Calculated properties

reaction NbF5(g) + 2 SiCl4(g) + 13/2 H2(g) → NbSi2(s) + 8 HCl(g) + 5 HF(g); ωB97M-V with measured sublimation enthalpies and rev-vdW-DF2's formation energy of the solid (remark: this method missed its lab check); enthalpy of reaction at 298 K: 8.28 eV
reaction 7/3 AlH3(N(CH3)3)(g) + 1/3 [CuI]3(g) → CuAl2(s) + 1/3 AlI3(g) + 7/3 N(CH3)3(g) + 7/2 H2(g); ωB97M(2) with measured sublimation enthalpies and rev-vdW-DF2's formation energy of the solid (remark: the same calculation in ωB97M-V missed its lab check); enthalpy of reaction at 298 K: -0.52 eV